DFT results

crystal & symmetry & system & theory & surface energy σ [J m-2] \\
\hline
cubic Rb3Sb & Fm-3m & (111) surface & r²SCAN+rVV10 & 0.25 \\